{"compound": "Si (silicon)", "system": "substitutional tellurium atom (Te_Si), charge +1, spin 1/2, about Td symmetry, nucleus: Si with 4 Si at 2.36 Å, 4.26 Å from the atom with the most spin, mean of 12 alike", "method": "r2SCAN on HSE06 geometries", "remark": "probably depends on the cell's size; sensitive to the k-mesh; rough, as it's sensitive to the k-mesh; the isotropic part lacks core polarization", "isotropic ²⁹Si hyperfine parameter A_iso [MHz]": -5.29, "²⁹Si anisotropic HFCC A_aniso (A∥ = A_iso + 2A_aniso) [MHz]": -0.08}